Compound	Symmetry	System	Functional	Result
ScMnAsO	P4/nmm	(100) surface, ending in ScMnAsO over ScMnAsO, from the bulk band edges	DFT (r2SCAN)	ionization energy 3.78 eV
HfZrSbP	P6_3mc	(10-10) slab, terminated by Sb (out of HfZrSb), with HfZr (out of HfZrSb) and 2 P beneath	DFT (r2SCAN)	work function 4.20 eV